When the (111) surface of CaGa4O7 [C2/c] (another cut) is calculated with r²SCAN, the specific surface energy is 1.14 J m⁻².